PW6B95-D3(BJ)//ωB97X-D3(BJ) run on F + Al(CH3)2Cl → HF + Al(CH2)(CH3)Cl (abstraction, gas phase) finished: 298 K reaction enthalpy = -146.2 kJ/mol
r2SCAN-D4//ωB97X-D3(BJ) run on O + SiCl(CH3)3 → OH + SiCl(CH2)(CH3)2 (abstraction, gas phase) finished: 298 K reaction enthalpy = -27.2 kJ/mol